Calculated properties

Crystal & Case & Functional & Result \\
\hline
second transition state in the aqueous cleavage of the Si-O bond of Si(OH)3-OAs(OH)2 (a cluster model of arsenic-doped oxide) by water (helped by H3PO4) & 3 further explicit waters, etchant at 1 mol/L, associative path; at this point: H transfer & B3LYP-D4/C-PCM & Si-O distance (bond to the leaving group) 1.780 Å; magnitude of the imaginary frequency 606 cm-1 \\
the second transition state in the aqueous cleavage of the Si-O bond of SiF3-OSiF3 (a cluster model of SiO2) by water & 3 further explicit waters, in pure water, associative path; at this point: H transfer & B3LYP-D4/C-PCM & Si-O distance (bond to the leaving group) 1.683 Å; magnitude of the imaginary frequency 394 cm-1 \\
fourth transition state in the aqueous cleavage of the Si-O bond of Si(OH)F2-OH by acid hydrolysis with H3O⁺ & 3 further explicit waters, etchant at 1 mol/L, associative path; at this point: Si-O breaks & B3LYP-D4/C-PCM & Si-O distance (bond to the leaving group) 2.615 Å; magnitude of the imaginary frequency 76 cm-1 \\
TS1 structure for attack of HCl on Si(OSiH3)(OH)2-OSiH3 (a molecular model of SiO2) leading to Si–O cleavage in water & 3 further explicit waters, etchant at 1 mol/L, its parts already together, associative path; at this point: Si-Cl forms and 2 H transfers & B3LYP-D4/C-PCM & Si-O distance (bond to the leaving group) 1.831 Å; magnitude of the imaginary frequency 294 cm-1; Si-Cl distance (forming bond) 2.329 Å; angle between the forming bond and the bond to the leaving group 178 degrees \\
second intermediate in the aqueous cleavage of the Si-O bond of SiF2-O in the ring SiF2O(SiH2O)2 (a cluster model of strained SiO2) by water (helped by H3PO4) & 3 further explicit waters, etchant at 1 mol/L, associative path; at this point: adduct & B3LYP-D4/C-PCM & Si-O distance (bond to the leaving group) 1.781 Å \\
gas-phase reaction Si(CH3)3(N(CH3)2) + HOSiH2OSiH2OH → Si(CH3)3(OSiH2OSiH2OH) + HN(CH3)2 & second reactant: a molecular model of a pair of neighbouring silanols; surface modeled: silica & ωB97X-D3(BJ) & Si-O distance (new bond in the first product) 1.66 Å; Si-O Mayer bond order (new bond in the first product) 1.02; Hirshfeld charge on the Si at the reaction site in the first product 0.45 e; H-N distance (new bond in the second product) 1.01 Å; H-N Mayer bond order (new bond in the second product) 0.98 \\
the second intermediate in the aqueous cleavage of the Si-O bond of Si(OSiH3)(OH)2-OSiH3 (a cluster model of SiO2) by HF & 6 further explicit waters, etchant at 1 mol/L, associative path; at this point: adduct & B3LYP-D4/C-PCM & Si-O distance (bond to the leaving group) 1.967 Å; Si-F distance (new bond) 1.678 Å; angle between the new bond and the bond to the leaving group 178 degrees \\
intermediate in the aqueous cleavage of the Si-O bond of Si(SiH3)3-OH (a cluster model of silicon) by HF & 3 further explicit waters, etchant at 1 mol/L, associative path; at this point: adduct & B3LYP-D4/C-PCM & Si-O distance (bond to the leaving group) 1.873 Å; Si-F distance (new bond) 1.848 Å; angle between the new bond and the bond to the leaving group 177 degrees \\
the transition state of the gas-phase reaction Hf(CH3O)(MeCp)2(CH3) + cyclo[NHSiH2NHSiH2] → Hf(NHSiH2NHSiH2OCH3)(MeCp)2(CH3) & singlet path, step 2 of 2; second reactant: a molecular model of a silazane ring of two Si; surface modeled: silicon nitride & ωB97X-D3(BJ) & Si-O distance (bond that the reaction forms) 1.69 Å; Si-O Mayer bond order (bond that the reaction forms) 0.91 \\
fourth transition state in the aqueous cleavage of the Si-O bond of SiF3-OSi(OSiH3)3 (a cluster model of SiO2) by water & 3 further explicit waters, in pure water, associative path; at this point: Si-O breaks & B3LYP-D4/C-PCM & Si-O distance (bond to the leaving group) 2.199 Å; magnitude of the imaginary frequency 125 cm-1 \\
fourth transition state in the aqueous cleavage of the Si-O bond of SiF-O at a corner of the cage Si4O6, whose other corners bear H (a cluster model of SiO2) by acid hydrolysis with H3O⁺ & 3 further explicit waters, etchant at 1 mol/L, associative path; at this point: Si-O breaks & B3LYP-D4/C-PCM & Si-O distance (bond to the leaving group) 2.476 Å; magnitude of the imaginary frequency 76 cm-1 \\
second transition state in the aqueous cleavage of the Si-O bond of Si(OSiH3)(OH)2-OSiH3 (a cluster model of SiO2) by OH⁻ with N(CH3)4⁺ & 3 further explicit waters, etchant at 1 mol/L, its parts already together, associative path; at this point: Si-O breaks & B3LYP-D4/C-PCM & Si-O distance (bond to the leaving group) 2.290 Å; magnitude of the imaginary frequency 193 cm-1 \\
second transition state in the aqueous cleavage of the Si-O bond of Si(NHSiH3)(OSiH3)(OH)-OSiH3 (a cluster model of silicon oxynitride) by acid hydrolysis with H3O⁺ & 3 further explicit waters, etchant at 1 mol/L, associative path; at this point: H transfer & B3LYP-D4/C-PCM & Si-O distance (bond to the leaving group) 1.642 Å; magnitude of the imaginary frequency 456 cm-1 \\
first transition state in the aqueous cleavage of the Si-O bond of Si(CH3)2(OH)-OH (a cluster model of a low-k organosilicate) by HF & 3 further explicit waters, etchant at 1 mol/L, associative path; at this point: Si-F forms and 3 H transfers & B3LYP-D4/C-PCM & Si-O distance (bond to the leaving group) 1.748 Å; magnitude of the imaginary frequency 542 cm-1; Si-F distance (forming bond) 1.989 Å; angle between the forming bond and the bond to the leaving group 172 degrees \\
the second intermediate in the aqueous cleavage of the Si-O bond of Si(OH)3-OSi(OH)F2 (a cluster model of SiO2) by water (helped by H3PO4) & 3 further explicit waters, etchant at 1 mol/L, associative path; at this point: adduct & B3LYP-D4/C-PCM & Si-O distance (bond to the leaving group) 1.782 Å \\
transition-state structure for the Si(CH3)3(NHSi(NH2)3) + CH3OH channel of the gas-phase Si(CH3)3(OCH3) + Si(NH2)4 reaction & singlet path; second reactant: a molecular model of an amino group; surface modeled: silicon nitride & ωB97X-D3(BJ) & Si-O distance (breaking bond) 2.34 Å; Si-O Mayer bond order (breaking bond) 0.31; H-N distance (breaking bond) 1.11 Å; H-N Mayer bond order (breaking bond) 0.67; Si-N distance (forming bond) 1.86 Å; Si-N Mayer bond order (forming bond) 0.80 \\
second transition state in the aqueous cleavage of the Si-O bond of Si(OH)3-OSiH3 (a cluster model of SiO2) by water (helped by ethylenediamine) & 3 further explicit waters, etchant at 1 mol/L, associative path; at this point: Si-O breaks & B3LYP-D4/C-PCM & Si-O distance (bond to the leaving group) 2.220 Å; magnitude of the imaginary frequency 182 cm-1 \\
transition state in the aqueous cleavage of the Si-O bond of Si(SiH3)3-OH (a cluster model of silicon) by H3PO4 & 3 further explicit waters, etchant at 1 mol/L, direct path with no adduct; at this point: Si-O forms, Si-O breaks and H transfer & B3LYP-D4/C-PCM & Si-O distance (bond to the leaving group) 1.827 Å; magnitude of the imaginary frequency 477 cm-1; Si-O distance (forming bond) 2.261 Å; angle between the forming bond and the bond to the leaving group 174 degrees \\
first intermediate in the aqueous cleavage of the Si-O bond of Si(OSiH3)2F-OSiH3 (a cluster model of SiO2) by water (helped by ethylenediamine) & 3 further explicit waters, etchant at 1 mol/L, associative path; at this point: adduct & B3LYP-D4/C-PCM & Si-O distance (bond to the leaving group) 1.777 Å \\
first intermediate in the aqueous cleavage of the Si-O bond of Si(OCH3)2(CH2OC(O)(CH2CH2CH3))-OCH3 by acid hydrolysis with H3O⁺ & 3 further explicit waters, etchant at 1 mol/L, associative path; at this point: adduct & B3LYP-D4/C-PCM & Si-O distance (bond to the leaving group) 1.643 Å \\
first intermediate in the aqueous cleavage of the Si-O bond of Si(CH3)2(OH)-OSi(OH)3 (a cluster model of a low-k organosilicate) by water & 3 further explicit waters, in pure water, associative path; at this point: adduct & B3LYP-D4/C-PCM & Si-O distance (bond to the leaving group) 1.861 Å \\
the first transition state in the aqueous cleavage of the Si-O bond of SiF3-OSi(OH)3 (a cluster model of SiO2) by HF2⁻ with NH4⁺ & 3 further explicit waters, etchant at 1 mol/L, its parts already together, associative path; at this point: Si-F forms and H transfer & B3LYP-D4/C-PCM & Si-O distance (bond to the leaving group) 1.589 Å; magnitude of the imaginary frequency 94 cm-1; Si-F distance (forming bond) 2.330 Å; angle between the forming bond and the bond to the leaving group 83 degrees \\
gaseous Si(OtBu)3⁺ & singlet, cation of: tris(tert-butoxo)silicon & ωB97X-D3(BJ) & Si-O distance (center to ligand) 1.564 Å; O-Si-O angle 120 degrees \\
second transition state in the aqueous cleavage of the Si-O bond of Si(C3H7)(OH)2-OSiH3 (a cluster model of a low-k film or a silane's monolayer) by F⁻ & 3 further explicit waters, etchant at 1 mol/L, associative path; at this point: Si-O breaks & B3LYP-D4/C-PCM & Si-O distance (bond to the leaving group) 2.278 Å; magnitude of the imaginary frequency 171 cm-1 \\